Simulation summary

monoclinic Y2CuAgSe4 (Pm, No. 6); MACE-MPA-0 (machine-learned potential); alloy formation enthalpy from the P3m1 parent compounds YCuSe2 and YAgSe2 9.231 meV atom⁻¹